Computed values

We ran r2SCAN on Mg solute at the Σ13(510)[001] symmetric tilt grain boundary of fcc Cu (on Cu sites, solute coverage 1.02 atoms/nm²) and found that its nearest-neighbor Mg-Cu distance (shortest) is 2.69 Å, its Bader charge on the magnesium solute is 1.60 e and its expansion normal to the boundary relative to the clean boundary is 0.04 Å.